Bismuth replacing hafnium in ZrHfO₄ (Cmmm, orthorhombic) was studied in DD-RSH-CAM (remark: this method missed its lab check), where its q_max (stable charge states) equals 1 e and its lowest stable charge state equals -1 e. Within r2SCAN with HSE06 band edges, niobium replacing silicon in 3C-SiC (F-43m, cubic) (remark: a further charge may be stable) is found to have a q_max (stable charge states) of 1 e and a lowest stable charge state of 0.00 e.